amorphous oxide of In and Ga in the atomic ratio 1:5, Ga atom (bonded to 5 O; 2.72 Å from the defect) at interstitial H (charge -1; as H on metal; nearest metals Ga at 1.5 Å, In at 2.2 Å, Ga at 2.7 Å, Ga at 3.1 Å and Ga at 3.2 Å) by r2SCAN meta-GGA (remark: not checked against measurements; a learned potential made the glass; usually not the lowest form at this charge; without the cell's charged background, about 0.2 eV higher per unit of positive charge; with the core hole its sign may differ) -> Ga 1s XPS binding energy shift (initial-state approximation) referenced to the mean of all Ga sites in the defect-free film 0.29 eV, ΔE_B(Ga 1s, initial state) with respect to the same site in the defect-free cell 0.08 eV
amorphous Ga-Zn oxide (Ga:Zn = 5:1), Ga atom (bonded to 4 O; 1.99 Å from the defect) at an O vacancy (charge 0; the missing O was bonded to 3 Ga; nearest metals Ga at 1.5 Å, Ga at 1.5 Å, Ga at 2.0 Å, Ga at 3.2 Å and Zn at 3.3 Å) by r2SCAN meta-GGA (remark: not checked against measurements; a learned potential made the glass; with the core hole its sign may differ) -> Ga 1s XPS binding energy shift (initial-state approximation) referenced to the mean of all Ga sites in the defect-free film -0.18 eV, ΔE_B(Ga 1s, initial state) with respect to the same site in the defect-free cell -0.01 eV
Ga2O3 in the amorphous phase, Ga atom (with a share of the trapped electrons; neighbours O at 1.91, 1.95 and 1.97 Å; nearest metal Ga at 2.50 Å; 1.67 Å from the defect) at an O vacancy holding one H (charge -1; as H on metal; the missing O was bonded to 3 Ga; nearest metals Ga at 1.7 Å, Ga at 1.9 Å, Ga at 2.1 Å, Ga at 3.1 Å and Ga at 3.3 Å) by r2SCAN meta-GGA (remark: not checked against measurements; a learned potential made the glass; metals trap two of the electrons; includes a lasting rearrangement of the glass; without the cell's charged background, about 0.2 eV higher per unit of positive charge; with the core hole its sign may differ) -> Ga 1s XPS binding energy shift (initial-state approximation) referenced to the mean of all Ga sites in the defect-free film 0.32 eV, ΔE_B(Ga 1s, initial state) with respect to the same site in the defect-free cell 0.43 eV